{"compound": "the reaction HCOOH* → HCO* + OH* on Ru(0001) precovered with 5.9 CH3 per nm²", "system": "1.02 nm² cell", "method": "r²SCAN+rVV10//rev-vdW-DF2", "remark": "the same calculation in rev-vdW-DF2 missed its lab check on clean surfaces' barriers", "transition-state energy relative to the adsorbed reactant [eV]": 0.28, "ΔEa,app (covered − clean), with gas-phase reference states [eV]": 0.26}
{"compound": "the reaction CH3CH(CH3)OH* → CH3C(CH3)OH* + H* on Rh(111) precovered with 2.5 Me-amd per nm²", "system": "1.57 nm² cell, Me-amd: N,N'-dimethylacetamidinate", "method": "r²SCAN+rVV10//rev-vdW-DF2", "remark": "the same calculation in rev-vdW-DF2 missed its lab check on clean surfaces' barriers; the slab's lower magnetic state isn't used", "transition-state energy relative to the adsorbed reactant [eV]": 0.97}
{"compound": "forward step from cyclo[CCHCHCHCH]* to cyclo[CCCHCHCH]* + H* on the Al/Cu-terminated (101) surface of θ-CuAl2", "method": "r²SCAN+rVV10//rev-vdW-DF2", "remark": "the same calculation in rev-vdW-DF2 missed its lab check", "transition-state energy relative to the adsorbed reactant [eV]": 1.38}
{"compound": "decomposition of surface-bound CHC to surface-bound C2 and hydrogen adatom on Ir(100)", "method": "optB88-vdW//rev-vdW-DF2", "remark": "the same calculation in rev-vdW-DF2 missed its lab check", "transition-state energy relative to the adsorbed reactant [eV]": 1.35}
{"compound": "HCOOH(ads) → COOH(ads) + H(ads) on Mo(321) at a CH2CHCH2 precoverage of 2.7 nm⁻²", "system": "cell cross-section 1.11 nm^2", "method": "RPBE//rev-vdW-DF2", "remark": "the barrier may be too high, as the path starts above the reactants' lowest state", "transition-state energy relative to the adsorbed reactant [eV]": 0.49, "reverse activation barrier from the separately adsorbed products [eV]": 1.14, "ΔEa,app (covered − clean), with gas-phase reference states [eV]": 0.71}